With r2SCAN, we obtain for CaAuGaAl2 [I4mm] an elastic constant (C11) of 139 GPa, an elastic constant (C12) of 31.0 GPa, an elastic constant (C13) of 64.7 GPa, an elastic constant (C33) of 140 GPa, an elastic constant (C44) of 45.4 GPa and an elastic constant (C66) of 44.2 GPa.

Calculations on Ti5Fe4In [P4/mmm] with r2SCAN yield a reflectance (450 nm) of 48 %, a reflectance (550 nm) of 50 %, a reflectance (633 nm) of 51 % and a reflectance (650 nm) of 51 %.

With r2SCAN, we obtain for tetragonal PrPdIn2 [I4mm] a nearest neighbours (Pd–In) of 2.78 Å and a nearest neighbours (Pr–Pd) of 3.11 Å.

Calculations on NaPSe4 [Ama2] with r2SCAN+rVV10 yield an electron mass (along a) of 0.051 m_e, an electron mass (along c) of 6.2 m_e and an electron mass (along b) of 7.2 m_e.

With r2SCAN, we obtain for monoclinic Zn2Ga3Al4 [C2/m] an absorption of a small sphere in water (400 to 700 nm) of 2.5 μm²/μm³ and an absorption of a small sphere in water (700 to 1350 nm) of 0.89 μm²/μm³.

Calculations on orthorhombic BeGeCl4 [Cmcm] with r2SCAN+rVV10 yield a theoretical band gap of 4.2 eV.

With HSE06, we obtain for tetragonal TlLaTiO4 [P4/nmm] a theoretical band gap of 3.6 eV.

With r2SCAN, we obtain for tetragonal ZrTaSn [P4/nmm] a formation energy of -0.4 eV/atom.

Calculations on monoclinic C4H10Bi [P21/c] with r2SCAN+rVV10 yield an elastic constant (C46) of 0.6 GPa.

With r2SCAN, we obtain for monoclinic K3MnN3 [C2/m] a mean Bader charge (K) of 0.79 e, a mean Bader charge (Mn) of 1.48 e and a mean Bader charge (N) of -1.29 e.

With r2SCAN, we obtain for tetragonal HfZrAl2 [P4/mmm] a resistivity times mean free path along worst axis of 13.8 ×10⁻¹⁶ Ω m².

Calculations on Cu3GeSe4 [I-42m] with r2SCAN yield a wavelength (dip in reflectance) of 520 nm and a reflectance (dip in reflectance) of 21 %.